DFT results

Task: estimate the DFT (PBEsol) result for the band of the antisymmetric Ru-C stretch of CH bonded to two C and Ru (one mode per cell) at the reacting site after the step O-H* + Ru(EtCp)(dmpd) → O-Ru(EtCp)* + Hdmpd (dmpd = 2,4-dimethylpentadienyl) on low-cristobalite SiO₂(101) (single-silanol coverage: 4.9 nm⁻²) (simulation cell of 1.6 nm²) (remark: not checked against measurements; the product may have lower forms).
Answer: infrared intensity (per cell, field normal to the surface) 1.4 km/mol

Task: estimate the DFT (r2SCAN) result for a silicon-on-carbon antisite defect paired with a gallium dopant on a silicon site in 4H-SiC in P6₃mc (4H polytype, charge 0, Cs symmetry, local vibrational mode: the highest of 2, in a phonon gap).
Answer: share of the mode's kinetic energy (on the defect's Si) 0.45, share of the mode's kinetic energy (on a Si 2.15 Å from the defect's Si, the higher in share of 2 such) 0.22, share of the mode's kinetic energy (on a Si 2.15 Å from the defect's Si, the lower in share of 2 such) 0.19 and angle of the motion from the c axis (for the defect's Si) 28 degrees

Q: What does optB86b-vdW on r2SCAN geometries give for a hafnium dopant on a ruthenium site in Ru₂Al₃ in I4/mmm (remark: not checked against measurements)?
A: The solution energy (against bulk Hf and bulk Ru) is 1.38 eV.

Q: What does DFT (LDA) give for orthorhombic (oIII, Pca2_1) HfO₂ with 3.12% of its oxygen sites left vacant without charge compensation ((111) film, +2% biaxial, Hf₃₂O₆₂ cell, uniform switching via Pbcm (O across cation planes)) (remark: not checked against measurements)?
A: The switching barrier is 164.8 meV per formula unit, the energy of the reversed state relative to the start, with the dopants left in place is 0.0 meV per formula unit and the spontaneous polarization (half the charge switched along c) is 68.8 μC/cm².

Q: What does DFT (r2SCAN) give for a germanium dopant on a zirconium site paired with a gallium dopant on a zirconium site in monoclinic ZrO₂ (minimum-energy configuration at every charge state) (remark: not checked against measurements)?
A: The relaxation volume (charge -3, Fermi level at the valence band top) is 10.8 Å³, the relaxation volume (charge -3, Fermi level at the conduction band bottom) is 10.4 Å³, the slope of the formation energy with tensile biaxial strain in the (001) plane (charge -3, Fermi level at the valence band top) is -83 meV/% and the slope of the formation energy with tensile strain under uniaxial stress along [100] (charge -3, Fermi level at the valence band top) is -149 meV/%.

Q: What does hybrid DFT (HSE06) give for a chlorine dopant on an oxygen site paired with a calcium dopant on an aluminum site in sapphire (Al₂O₃) (charge +2, spin 1, about C1 symmetry, nucleus: O with 4 Al at 1.87 to 2.24 Å and 1 O at 2.11 Å, with the most spin)?
A: The principal ¹⁷O hyperfine value (smallest in size) is 16.0 MHz, the principal ¹⁷O hyperfine value (middle in size) is 16.1 MHz, the principal ¹⁷O hyperfine value (largest in size) is -123 MHz and the core-polarization part of the isotropic ¹⁷O hyperfine coupling is 38.9 MHz.

Q: What does RPBE give for Ge transport along the (112̄1)/[11̄00] symmetric tilt grain boundary in hexagonal close-packed Ru (remark: the same calculation in r2SCAN missed its lab check)?
A: The activation energy including any defect formation (along [1-100]) is 2.88 eV, the activation energy including any defect formation (along [11-2-6]) is 2.95 eV, the activation energy in the easiest direction minus the bulk's is -1.28 eV and the activation energy in the easiest direction minus the bulk's, plus the segregation energy is -1.94 eV.

Q: What does optB88-vdW//rev-vdW-DF2 give for the reaction Cu(hfac)(cod)* → Cu(CF3C(O)CC(CF3)O)(cod)* + H* on Al-terminated θ-CuAl2(001) precovered with 13.7 H per nm² (1.83 nm² cell, cod: 1,5-cyclooctadiene, hfac: hexafluoroacetylacetonate) (remark: the same calculation in rev-vdW-DF2 missed its lab check on clean surfaces' barriers; the surface itself rearranges; the layer rearranges into a higher form than its reference, and a lower one may exist; may include a further rebuilding of the surface; the clean surface was searched harder than the layer; it binds differently on the clean surface)?
A: The energy of the transition state less that on the clean surface, both relative to the gas is 0.88 eV.

Task: estimate the rev-vdW-DF2 result for Al(C₂H₅)₃ adsorbed on Al/Cu-terminated η2-CuAl(001) (axes b < c < a) (remark: this method missed its lab check; some starts fell apart, so it may be short-lived).
Answer: adsorption energy (negative if bound) -1.50 eV and formation energy (against Al(s), CH4(g) and H2(g)) 2.90 eV

Q: What does rev-vdW-DF2 on r2SCAN+rVV10 geometries give for the reaction Si-Si + H2 → Si-H + H-Si of one molecule with one Si-Si bond in glassy SiO_x at x = 1.75 (Si₄₀O₇₀ structural model) (min. found across such bonds) (remark: the same calculation in r2SCAN+rVV10 missed its lab check on reaction energies; the glass is a bond-switching model)?
A: The reaction energy (from the free gas and the empty glass, negative if favourable) is 0.00 eV.

Task: estimate the r2SCAN+rVV10 on r2SCAN geometries result for the recoil ejection of GeH from the surface of Ge(100)-(2×1) in the aligned arrangement of OH and H, one of each per dimer, the OH all on the same side of the row (whole GeH group kicked along the outward surface normal, 3 Ge–Ge bonds to the surface, group's Ge atom 2.12 Å below the topmost atom, 1.28 nm² cell, 0 K) (remark: the same calculation in r2SCAN missed its lab check on differences between elements' cohesive energies).
Answer: frozen-atom removal energy (to take neutral GeH far away with every atom frozen) 5.83 eV

Task: estimate the r2SCAN+rVV10 result for the reaction Si-O + HBr → Si-Br + H-O of one molecule with one Si-O bond in glassy HfSiO₄ (for one representative 1.62 Å Si–O bond, attacked Si coordinated by 4 O, leaving O by 2 Si, Si–O–Si angle 138°) (remark: a learned potential made the glass; rough, as the saddle's unstable mode wasn't resolved).
Answer: zero-point correction to the transition-state energy (relative to the free gas and the empty glass) 0.09 eV

Q: What does r2SCAN+rVV10 give for the band of the skeletal bend at Mo bonded to Cl and three O (mixed with the torsion of OH bonded to Si; 2 modes per cell) at the reacting site after the step O-H* + MoO2Cl2 → O-MoO2Cl* + HCl on Si(111), with one OH on each top Si atom (1.2 nm² cell) (remark: an idealized termination; the product may have lower forms)?
A: The harmonic wavenumber (intensity-weighted mean) is 340 cm-1.

Q: What does r2SCAN on r2SCAN+rVV10 geometries give for a surface Co atom (bonded to 9 Co, and to O of the adsorbate; 0.1 Å above the adsorbate-free surface's top heavy atom; one of 2 alike) beside intact adsorbed EtCOOH on bare Co(0001) (coverage 1.19 per nm²)?
A: The Bader charge of Co (ground state) is 0.12 e, the Bader charge of Co (with the core hole, counting its charge) is 0.01 e, the local spin moment of Co (ground state) is 1.90 μB and the local spin moment of Co (with the core hole) is 0.55 μB.

Q: What does LAK on r2SCAN geometries give for an O atom (bonded to 1 Ga and 2 Zn; 2.80 Å from the defect) at an O vacancy holding one H (charge +1; as H on metal; the missing O was bonded to 1 Ga and 3 Zn; nearest metals Ga at 1.9 Å, Zn at 2.1 Å, Zn at 2.7 Å, Ga at 2.8 Å and Zn at 3.1 Å) in amorphous Ga-Zn oxide (Ga:Zn = 1:1) (remark: such values missed their lab check; a learned potential made the glass)?
A: The quadrupole coupling C_Q of ¹⁷O is 5.17 MHz.

Q: What does transition-state theory with Eckart tunneling on PBE0-D3(BJ)//ωB97X-D3(BJ) give for the gas-phase silylation V(N(CH3)2)4 + SiH4 → V(N(CH3)2)3(SiH3) + HN(CH3)2 (remark: not checked against measurements)?
A: The log10 of the rate constant in cm³ molecule⁻¹ s⁻¹ (100 °C, high-pressure limit) is -28.5, the log10 of the rate constant in cm³ molecule⁻¹ s⁻¹ (200 °C, high-pressure limit) is -25.0, the log10 of the rate constant in cm³ molecule⁻¹ s⁻¹ (300 °C, high-pressure limit) is -22.6 and the log10 of the rate constant in cm³ molecule⁻¹ s⁻¹ (400 °C, high-pressure limit) is -20.9.